Calculated properties

| compound | space group | functional | remark | excess enthalpy over a mechanical mixture of R-3m Bi<sub>2</sub>P<sub>2</sub>Te<sub>3</sub> and R-3m Bi<sub>2</sub>P<sub>2</sub>S<sub>3</sub> [meV/atom] |
|---|---|---|---|---|
| Bi2P2Te2S | P2/m | AM05 | doubtful: the cell and its end members may not have kept one structure | 12.44 |
| Bi4P4Te3S3 | P2/m | AM05 | doubtful: the cell and its end members may not have kept one structure | 10.35 |